DFT results

With r2SCAN+rVV10, we obtain for C6H6Br3N [P2_1/m] a specific heat cv at 298 K of 0.536 kJ/(kg K).
With r²SCAN, we obtain for calcium gallate [Pna2_1] a specific heat cv at 298 K of 0.544 kJ/(kg K).
With r2SCAN+U, we obtain for CoCuF6Mg [C2/c] a specific heat cv at 298 K of 0.723 kJ/(kg K).
Calculations on BaCa3Se4 [P6_3/mmc] with r2SCAN+rVV10 yield a specific heat cv at 298 K of 0.334 kJ/(kg K).
With r²SCAN, we obtain for La2Mn2O3Se2 [I4/mmm] a specific heat cv at 298 K of 0.339 kJ/(kg K).
With r²SCAN, we obtain for AlBaN5O3Si4 [Cmc2_1] a specific heat cv at 298 K of 0.531 kJ/(kg K).
With r2SCAN+rVV10, we obtain for C6H12Li2O12S2 [P-1] a specific heat cv at 298 K of 1.17 kJ/(kg K).
With r2SCAN+U, we obtain for CrMo2O6V [R3] a specific heat cv at 298 K of 0.478 kJ/(kg K).
With r²SCAN, we obtain for Na2Ca(SO4)2 [C2/c] a specific heat cv at 298 K of 0.797 kJ/(kg K).
With r²SCAN, we obtain for α-potassium bifluoride a specific heat cv at 298 K of 0.892 kJ/(kg K).
Calculations on CrFLaO4 [C2/m] with r²SCAN yield a specific heat cv at 298 K of 0.487 kJ/(kg K).
With r²SCAN, we obtain for Cr2H6In3KO14 [R-3m] a specific heat cv at 298 K of 0.586 kJ/(kg K).